Simulation summary

r2SCAN on HSE06 geometries predicts that a gold dopant on a gallium site (AuGa) in gallium arsenide GaAs (charge 0, spin 1, about C3v symmetry, nucleus: As with 3 Ga at 2.43 to 2.46 Å and 1 Au at 2.53 Å, 2.53 Å from the atom with the most spin, mean of 3 alike) (remark: the ground state is unsure; sensitive to the k-mesh; the isotropic part lacks core polarization; in a test radical the isotropic part was over 25% off the all-electron value) has an isotropic hyperfine coupling to arsenic-75 of 62.8 MHz and an axial hyperfine interaction parameter b for ⁷⁵As (where A∥ = a + 2b) of 38.6 MHz.
DFT-HSE06 gives an iron dopant on a gallium site adjacent to an arsenic dopant on a nitrogen site (FeGa–AsN) in gallium nitride GaN (charge 0, spin 5/2, about C3v symmetry, nucleus: As with 3 Ga at 2.27 Å and 1 Fe at 2.30 Å, part of the defect, 2.3 Å from the atom with the most spin) (remark: the isotropic part lacks core polarization; in a test radical the isotropic part was over 25% off the all-electron value) an isotropic hyperfine coupling to arsenic-75 of 72.0 MHz and an axial hyperfine interaction parameter b for ⁷⁵As (where A∥ = a + 2b) of 10.6 MHz.